DFT results

- CaCo2SiGe [I4mm, No. 107]: optB88-vdW mean density of states in a window of roughly ±0.4 eV centred on EF 0.524 states/eV per atom
- Ti2WCuAl8 [Amm2, No. 38]: HSE mean density of states in a window of roughly ±0.4 eV centred on EF 0.320 states/eV per atom
- Mo2Al2B7C [Fmm2, No. 42], closely spaced impurity pair: HSE mean density of states in a window of roughly ±0.4 eV centred on EF 0.213 states/eV per atom
- BaLaSb [I4/mmm, No. 139]: HSE mean density of states in a window of roughly ±0.4 eV centred on EF 0.885 states/eV per atom
- Ta2Te3, sulfur on the tellurium site (site 1 of 3) in a sheet, sublattice concentration 1/18: GGA-PBEsol mean density of states in a window of roughly ±0.4 eV centred on EF 0.370 states/eV per atom
- Nb12Al3Sn [Pmmm, No. 47]: optB88-vdW mean density of states in a window of roughly ±0.4 eV centred on EF 1.199 states/eV per atom
- Zr2Zn3 [P4/mbm, No. 127], neutral antisite zinc on the zirconium sublattice, 30-atom host supercell: r²SCAN+SOC mean density of states in a window of roughly ±0.4 eV centred on EF 0.537 states/eV per atom
- CaSc2Pt3 [P4/mmm, No. 123], cobalt on the platinum site (14-fold site), sublattice concentration 1/12: DFT-LDA mean density of states in a window of roughly ±0.4 eV centred on EF 0.532 states/eV per atom